Simulation summary

HgZn<sub>2</sub>S<sub>2</sub>Se(11-20) surface (P3m1, #156), film 6.0 angstroms in thickness by DFT-LDA → electron affinity 4.19 eV
Mg<sub>2</sub>VI<sub>6</sub> (P-31m, #162) by rVV10 → bulk modulus 21 GPa
lithium hexafluorozirconate(10-11) surface (P-31m, #162), film 12.6 angstroms in thickness by r2SCAN+SOC (remark: doubtful: it includes the strain energy of another functional's geometry) → surface energy 0.46 J/m²
Ga4P3As (I-42m) by HSE06 hybrid DFT → theoretical widest gap near the Fermi level 2.093 eV, theoretical gap between filled and empty levels 2.093 eV; vs lab value: GaP0.75As0.25 (alloy, F-43m): band gap 2.12 eV (300 K, indirect, single-crystal epitaxial film, optical measurement)
Na2PbMnBr6 (R3) by HISS → theoretical widest gap near the Fermi level 4.301 eV, theoretical gap between filled and empty levels 4.301 eV, largest spin moment on one atom 4.706 μB
barium palladium aluminum silicide (BaPdAlSi₂) (I4̄m2), point defect La_Ba, on 1 of 5 sublattice sites by WC → density of states within about 0.4 eV of the Fermi level 0.252 states/eV per atom
Li<sub>2</sub>BF<sub>5</sub> (I4<sub>1</sub>/amd, #141), neutral vacancy on the B sublattice, simulation box of 32 atoms by r2SCAN-L (remark: doubtful: the cell, or its vacuum, may be too small for this result) → net spin moment of the cell 1 μB, largest spin moment on one atom 0.229 μB
V<sub>4</sub>Pd<sub>4</sub>AgAu<sub>3</sub> (C2, #5) by PET-OMat-S (machine-learned potential) → shear modulus (Hill average) 68.83 GPa, Young's modulus (Hill average) 180.2 GPa, highest zone-centre vibration of the computed cell 228.5 cm⁻¹, energy of mixing from VPdAu and VPdAg in the C2/c structure -2.010 meV/atom, Poisson's ratio (Hill average) 0.309, longitudinal speed of sound in a polycrystal 4.536 km/s
NbW<sub>2</sub>Mo (Fm-3m, #225) by PET-OMAD-S (machine-learned potential) → formation energy -0.03 eV per atom
La<sub>3</sub>In<sub>3</sub>Ga (P-1, #2), neutral N interstitial, simulation box of 28 atoms by GGA-PBEsol → density of states within about 0.4 eV of the Fermi level 0.821 states/eV per atom
CsPd<sub>2</sub>F<sub>5</sub> (C2/m, #12), neutral He interstitial, simulation box of 32 atoms by N12 (remark: doubtful: the cells may differ in a second way, such as a distortion that only some of them made, so their differences needn't come from the stated change) → density of states within about 0.4 eV of the Fermi level 0.415 states/eV per atom
Rb<sub>2</sub>VCl<sub>3</sub>F (Immm, #71) by r2SCAN meta-GGA (remark: not the ground state; doubtful) → electron effective mass 1.01 electron masses
Ta<sub>2</sub>Co<sub>3</sub>Al<sub>3</sub> (P-4m2, #115) by PET-OMat-S (machine-learned potential) → volume 13.9 Å³ per atom
Mn<sub>3</sub>Fe<sub>6</sub>PdNi<sub>2</sub> (P4mm, #99), Co on the Ni site (next to 8 Fe and 4 Mn), 1 of 8 replaced by PET-OMat-S (machine-learned potential) → substitution energy 0.01 eV
zinc aluminate spinel (Fd-3m, #227), Hf on the Al site, 1 of 16 replaced by HSE06 hybrid DFT → theoretical widest gap near the Fermi level 5.524 eV, theoretical gap between filled and empty levels 0.000 eV
Co4PtNi4 (I4/mmm), (110) surface, 10.6 Å film by r2SCAN meta-GGA (remark: doubtful: the run may have ended in a false, metastable or unconverged electronic or spin state) → surface energy 2.72 J/m²